Simulation summary

Compound  Symmetry  Method  Average interband ε₂ between 800 and 2500 nm
Sc5MgZn6  Immm  r2SCAN  21
Nb2Ni2Au  P4/mbm  r2SCAN  35
ZrZn2Ge2  Cmcm  r2SCAN  42
BaSbF  P21/m  r2SCAN+rVV10  15
SrMg2ZnSn  I4mm  r2SCAN  14
Y2Ru  I4/mcm  r2SCAN  33
Nb2RhCu  P4/mmm  r2SCAN  52
Nb2PtBe2  P4/mbm  r2SCAN  37
Y7Ir3  P63mc  r2SCAN  42
Zr3Rh2PdZnIn2  Amm2  r2SCAN  31
LuSi  Cmcm  r2SCAN  16
Ca2IrPtSn4  Amm2  r2SCAN  24
Nb2BeB  Amm2  r2SCAN  23
Cu2Au8Ge  Immm  r2SCAN  46
Ca2Cu4GeP3  P-4m2  r2SCAN  28
Pd6AuIn  C2/m  r2SCAN  37
Hf3PtAl3Ge2  P-62m  r2SCAN  31
Zr2Rh3Pt3  Pmmm  r2SCAN  26
Sr2IrSi2  C2/m  r2SCAN  16
TiPt6Cu5  Cmmm  r2SCAN  44
Ta4W3  Cm  r2SCAN  38
Hf2PdGa  Amm2  r2SCAN  36
WNi2Si3  Pmc21  r2SCAN  17
Sr2PtCu3Sb4  P-4m2  r2SCAN  30